r²SCAN+rVV10 gives N6 Ta3 Y1 (P2_1/m) a formation energy per atom of -1.45 eV atom⁻¹.
evGW0 gives Al1 Ge1 Te1 (R-3m) a calculated band gap of 1.46 eV.
the study of adsorption in HSE06+D4 (starting from r²SCAN's structures) predicts that the (101) facet of B2 La1 Ru2 (Fddd) has a H adsorption energy (HSE06+D4) of -1.033 eV.
DFT-r2SCAN predicts that the (010) surface of V20BeSi4C7 (Cmm2) has an E_surf of 3.08 J/m^2.
r²SCAN+rVV10 predicts that the (10-10) surface of InMo3Te3 (P63/m) has an E_surf of 0.26 J/m^2.
DFT-r2SCAN gives the (11-20) surface of CaYAlO4 (R3m) an ionization potential (IP) of 4.98 eV.
revTPSS predicts that Al19 Co6 (C2/m) has a net spin moment of 0.00 μ_B/atom.
r²SCAN+rVV10 predicts that Pb3GeTe4 (P4/mmm) has a formation energy per atom of -0.33 eV atom⁻¹.
r²SCAN+rVV10 gives Ag7 Sn3 (C2/m) (remark: 65% if the elements aren't told apart) a surface area fraction of the dominant form on the equilibrium crystal shape of 34 %.
DFT-r2SCAN predicts that ZrNbGe (I4/mmm) has a volume per atom of 18.6 Å^3/atom.
DFT-r2SCAN predicts that aurous oxide in the cuprite structure has a density of 12.86 g/cm³ and an energy of cohesion of 3.14 eV atom⁻¹.
the study of a defect in DD-RSH-CAM (with r²SCAN+rVV10's lattice and size correction) gives Al_{i} in Cd3 S2 Te1 (Fdd2) a DD-RSH-CAM energy separation between the deepest defect level and the nearer of the VBM and CBM of 0.47 eV.
r²SCAN+rVV10 gives the (100) facet of Al1 Ba1 Ga1 S4 (P4/nbm) an ionization potential (IP) of 6.50 eV.
the study of a defect (r²SCAN, along one configuration coordinate) gives Cd_{Al} in Al3 N4 Sc1 (Cm) a full width at half maximum of the defect emission at room temperature of 0.44 eV and a Huang-Rhys factor of the defect of 5.7.
the study of a defect in DD-RSH-CAM (with r²SCAN's lattice and size correction) gives Mg_{Al} in calcium monoaluminate-II a donor ionisation energy EC − ED calculated with DD-RSH-CAM of 5.91 eV, a DD-RSH-CAM acceptor ionisation energy of the defect, measured from the valence band edge of 3.08 eV and a DD-RSH-CAM energy separation between the deepest defect level and the nearer of the VBM and CBM of 3.08 eV.
DFT-r2SCAN predicts that the (061) facet of Al1 Sc1 Y1 (Cmcm) has a work function Φ of 3.34 eV.
DFT-PBEsol predicts that the (11-20) facet of Al1 C1 N1 Si1 (P3m1) has an E_surf of 2.59 J/m^2.
DFT-r2SCAN predicts that Nb4 Ru1 (C2/m) has a net spin moment of 0.00 μ_B/atom.
HSE06 with spin-orbit coupling gives Bi2 O6 S1 (C2/c) a HSE06 direct–fundamental gap difference including SOC of 0.54 eV and an Eg(HSE06) − Eg(HSE06+SOC) of 0.66 eV.
RPBE predicts that vasilite (Pd16S7) (reactions: hydrogen, pH: 14) has a RPBE-calculated limiting potential UL for H₂ evolution of -0.16 V and a ΔG_H* (RPBE) of -0.16 eV.
DFT-r2SCAN gives the (11-26) surface of Nb6Zn7 (R-3m) an E_surf of 2.17 J/m^2.
DFT-r2SCAN gives the (001) facet of Al1 Cu3 (P4/nmm) an E_surf of 1.38 J/m^2.
DFT-r2SCAN predicts that interstitial Ag in Mg3BN3 (P63/mmc) has a volume change on inserting one Ag atom of 12.3 Å³ and a change in total magnetic moment of the cell on adding one Ag atom of 0.00 μB.
DFT-r2SCAN gives KSbO3-type La3Ir3O11 a density of 9.06 g/cm³, an energy above the lowest-energy combination of other phases of -14 meV per atom, an energy of cohesion of 5.99 eV atom⁻¹ and a DOS at EF of 0.24 per eV per atom.
r²SCAN+rVV10 predicts that chalcopyrite copper thiogallate has a formation energy per atom of -0.71 eV atom⁻¹.
DFT-HSE06 predicts that cubic CaTiO3 (Pm-3m) has a net spin moment of 0.00 μ_B/atom.
DFT-r2SCAN predicts that Al1 Fe1 Hf1 (Amm2) has a bulk modulus B of 135 GPa.
r²SCAN+rVV10 gives Ge4 Se3 Te1 (Pmn2_1) a formation energy per atom of -0.13 eV atom⁻¹.
DFT-r2SCAN gives Cu1 Hf4 N2 (P6_3/mmc) a bulk modulus B of 177 GPa.
HSE06, as a correction to r²SCAN+rVV10 gives the (001) facet of mercury dithiocyanate (Hg(SCN)2) (C2/m) an ionization energy I from DFT-HSE06 of 6.76 eV and a HSE06 electron affinity of 3.42 eV.
the study of a defect (r²SCAN, against HSE06's band edges) gives Ge on P's site in BeSnP2 (I-42d) an energy of formation of the defect with the Fermi energy at the gap centre, in the growth limit that favours it of 1.21 eV.
r²SCAN, against HSE06's band edges predicts that Li on Mg's site in Mg4Nb2O9 (P-3c1) has an acceptor ionization energy ΔEA from the valence band edge of 1.31 eV and a deepest defect transition level, from the nearer of the VBM and CBM of 1.31 eV.